Calculated properties

According to OFR2, orthorhombic Fe₂Co₃PtNi₂ (No. 25) has a net magnetization of 1.56 Bohr magnetons per atom.
According to DFT-LDA, Co3Pd2Ge3 (P3m1) has a net magnetization of 0.22 Bohr magnetons per atom.
According to GGA-PBEsol, TiV2CrN4 (R3m) has a net magnetization of 0.21 Bohr magnetons per atom.
According to r²SCAN, orthorhombic Sc₄TiSe₃ (No. 65) (remark: not the ground state) has a net magnetization of 0.44 Bohr magnetons per atom.
At the HSE level, tetragonal CuFe₂CoNi (No. 99) shows a net magnetization of 1.69 Bohr magnetons per atom.
According to B3PW91, orthorhombic MgV₂O₅ (No. 63) ([001]–[100] shear strain: +3.38%) has a net magnetization of 0.25 Bohr magnetons per atom.
At the MS-B86bl level, CrCo3 (Pmmn) (remark: doubtful) shows a net magnetization of 0.38 Bohr magnetons per atom.
At the optB86b-vdW level, monoclinic Ge₂MnSe₄ (No. 12) (↑↑↓ spin order) shows a net magnetization of 0.10 Bohr magnetons per atom.
According to GGA-PBEsol, rhombohedral TiRhCoPb (No. 160) (lattice fixed to that of TiRhCoSn) has a net magnetization of 0.00 Bohr magnetons per atom.
According to rVV10, trigonal TiVSTe₃ (No. 156) has a net magnetization of 0.21 Bohr magnetons per atom.
At the GGA-PBEsol level, TaTiCo2 (Pmmm) (Pmmm order) (remark: doubtful) shows a net magnetization of 0.23 Bohr magnetons per atom.
According to GGA-PBEsol, tetragonal Co₅Mo₃ (No. 123) (remark: not the ground state; doubtful: the run may have ended in a false, metastable or unconverged electronic or spin state) has a net magnetization of 0.10 Bohr magnetons per atom.